## Pb₃S₄Sn (No. 11), Li_Pb defect (site 2 of 3), substituted fraction x = 1/12
SG4 results
remark: doubtful
energy of substitution: -0.74 eV

## chalcopyrite zinc tin arsenide, rhenium substitutional on tin, 1 in every 8 substituted
r²SCAN results
total spin moment m_s of the cell: 1 μ_B
largest single-site spin moment (m_max): 0.580 μ_B

## Al₂Ga₅InP₈ (No. 6), Al_Ga× defect (site 1 of 5), 32-atom supercell
optB88-vdW results
theoretical largest energy gap near the Fermi level: 1.435 eV
theoretical energy separation between the highest filled and lowest empty states: 1.435 eV

## MoS₈VW₂ (No. 44)
r²SCAN-L results
remark: doubtful
density of electronic states g(E) within roughly 0.4 eV on either side of the Fermi level: 0.276 states/eV per atom

## TaTi₃V₆W₂ (No. 160)
r²SCAN results
theoretical bandgap energy: 0.00 eV

## BaGa4 (I4/mmm), (100) surface, 13.6 Å film
GGA-PBEsol results
E_vac − E_F: 3.58 eV

## TiAl7 (P2/m), neutral N interstitial, 32-atom cell
v2-sregTM results
density of electronic states g(E) within roughly 0.4 eV on either side of the Fermi level: 0.475 states/eV per atom

## Al₂Fe₃Ti (No. 123), (101) facet, t_film = 10.9 Å
r²SCAN results
remark: doubtful
net magnetic moment μ: 0.58 μB per atom

## CsH2I (Pmmn)
r²SCAN results
lattice constant a: 5.500 Å
lattice constant b: 5.690 Å
c lattice constant: 8.084 Å

## Pd₃Pt₅ (No. 123), (110) facet, t_film = 9.8 Å
HSE results
theoretical bandgap energy: 0.00 eV

## Al₄MgO₈Zn (No. 160), V_Mg× defect, 56-atom supercell
GGA-PBEsol results
total spin moment m_s of the cell: 2 μ_B
largest single-site spin moment (m_max): 0.275 μ_B

## Ag₂F₅Zn (No. 63)
MS-B86bl results
theoretical bandgap energy: 0.00 eV